BeCd3TeSe3 (R3m) was studied in HSE06, where its density equals 5.476 g/cm3, its mean NN distance equals 2.442 Å, its lattice parameter along the a axis equals 8.437 Å, its c-axis length equals 10.49 Å, its ⟨d_NN⟩ for Se equals 2.279 Å and its ⟨d_NN⟩ for Te equals 2.474 Å.
Ni4BC (I422) was studied in r2SCAN, where its density equals 8.405 g/cm3, its mean NN distance equals 2.091 Å, its mean bond length at the B site for 10-fold coordination equals 2.107 Å and its mean bond length at the C site for 10-fold coordination equals 2.107 Å.
Within PBEsol, CrIn2S2Se2 (Imma, #74) is found to have a density of 5.216 g/cm3, a mean NN distance of 2.485 Å, a lattice parameter along the a axis of 7.611 Å, a b of 7.870 Å, a c-axis length of 10.71 Å and a mean bond length at the Se site for 4-fold coordination of 2.620 Å.
ordered Cd0.2Hg0.8Se0.4S0.6 (C2, #5) was studied in r2SCAN, where its density equals 7.092 g/cm3, its mean NN distance equals 2.581 Å, its lattice parameter along the a axis equals 13.47 Å, its b equals 6.031 Å, its c-axis length equals 9.524 Å and its ∠(a, c) of the conventional cell equals 135.0 deg.
Within r2SCAN, Ba2La2SiGe3 (Cm) is found to have a density of 5.525 g/cm3, a mean NN distance of 2.930 Å, a lattice parameter along the a axis of 14.96 Å, a b of 4.696 Å, a c-axis length of 6.831 Å and a ∠(a, c) of the conventional cell of 90.27 deg.
CoMoRhTa (Fmmm, #69) was studied in PBEsol, where its density equals 13.02 g/cm3, its mean NN distance equals 2.655 Å, its lattice parameter along the a axis equals 5.457 Å, its b equals 7.511 Å, its c-axis length equals 10.92 Å and its mean bond length at the Mo site for 12-fold coordination equals 2.696 Å.
Al3Y4Zn3 (Amm2, #38) was studied in r2SCAN, where its density equals 4.792 g/cm3, its mean NN distance equals 2.788 Å, its lattice parameter along the a axis equals 4.422 Å, its b equals 3.671 Å, its c-axis length equals 27.01 Å and its mean bond length at the Al site for 2-fold coordination equals 2.584 Å.
Na4In4AsP3 (P1) was studied in HSE06, where its density equals 3.872 g/cm3, its mean NN distance equals 2.717 Å, its lattice parameter along the a axis equals 5.561 Å, its b equals 8.078 Å, its c-axis length equals 8.380 Å and its mean bond length at the P site for 7-fold coordination equals 2.867 Å.
CHfN2Ti3 (P1, #1) was studied in r2SCAN, where its density equals 7.356 g/cm3, its mean NN distance equals 2.098 Å, its lattice parameter along the a axis equals 5.880 Å, its b equals 5.939 Å, its c-axis length equals 6.093 Å and its mean bond length at the Hf site for 4-fold coordination equals 2.189 Å.
Within HSE06, Pb3SSeTe (C2, #5) is found to have a density of 7.885 g/cm3, a mean NN distance of 3.030 Å, a mean bond length at the Se site for 6-fold coordination of 3.110 Å and a mean bond length at the Te site for 6-fold coordination of 3.197 Å.
Within r2SCAN, Ag2Co2CuRu (C2/m, #12) is found to have a density of 9.857 g/cm3, a mean NN distance of 2.526 Å, a lattice parameter along the a axis of 9.513 Å, a b of 5.371 Å, a c-axis length of 8.032 Å and a ∠(a, c) of the conventional cell of 125.1 deg.
AuTa2 (I4/mcm, #140) was studied in r2SCAN, where its density equals 17.02 g/cm3, its mean NN distance equals 2.684 Å, its lattice parameter along the a axis equals 6.515 Å, its c-axis length equals 5.139 Å and its mean bond length at the Ta site for 5-fold coordination equals 2.786 Å.
Within r2SCAN, Co2MnNi4Pt (Fmm2, #42) is found to have a density of 10.71 g/cm3, a mean NN distance of 2.511 Å, a lattice parameter along the a axis of 5.078 Å, a b of 8.287 Å, a c-axis length of 8.886 Å and a mean bond length at the Ni site for 12-fold coordination of 2.544 Å.
BaSrCaTcO6 (I-4) was studied in PBEsol, where its density equals 5.513 g/cm3, its mean NN distance equals 2.090 Å, its mean bond length at the Ba site for 12-fold coordination equals 2.921 Å and its mean bond length at the Sr site for 12-fold coordination equals 2.914 Å.
AsBiSb2U2 (P-4m2, #115) was studied in PBEsol, where its density equals 11.09 g/cm3, its mean NN distance equals 3.026 Å, its mean bond length at the Bi site for 12-fold coordination equals 3.278 Å and its mean bond length at the As site for 12-fold coordination equals 3.278 Å.
CdN3TaZn (C2/m, #12) was studied in PBEsol, where its density equals 9.658 g/cm3, its mean NN distance equals 2.102 Å, its lattice parameter along the a axis equals 5.503 Å, its b equals 9.454 Å, its c-axis length equals 5.480 Å and its ∠(a, c) of the conventional cell equals 104.8 deg.